optB88-vdW predicts that a substitutional Hf impurity at the Ta site (Hf(Ta)) in Ta1 W7 (#200) (1 in 8) (remark: doubtful) has a density of electronic states g(E) within roughly 0.4 eV on either side of the Fermi level of 0.526 states/eV per atom. rVV10 gives a neutral S vacancy (V(S)) (site 5 of 5) in ordered W0.75Mo0.25S1.25Te0.75 (#6) (24-atom cell, from the pure elements) a formation energy E_f of 3.63 eV. PBEsol+DMFT predicts that C1 Mn3 Si1 (#140) has a highest long-lived on-site d-electron moment in the paramagnetic (PM) phase of 0.795 μ_B, a maximum equal-time d-shell moment of 2.071 μ_B and a mass enhancement factor of 2.165. r²SCAN gives Sc5 Se4 Si1(100) surface (#87) (12.8 Å film) a surface energy γ of 0.96 J/m2. GGA-PBEsol predicts that In1 Mn8 (#139) has a V/N of 11.4 A^3/atom. DFT-LDA gives the (100) surface of AuSnSb2 (Cmmm) (8.8 Å film) (remark: doubtful) a density of electronic states g(E) within roughly 0.2 eV on either side of the Fermi level of 0.801 states/eV per atom. PET-OMat-S (machine-learned potential) gives ordered Ba0.25Sr0.5Ca0.25S (#65) a formation energy of -2.11 eV per atom. HSE gives Sr4MgZnSbAs3 (Cm) a mean separation ⟨d⟩ between antimony and its 2 closest neighbors of 2.902 Å and a mean separation ⟨d⟩ between arsenic and its 2 closest neighbors of 2.691 Å.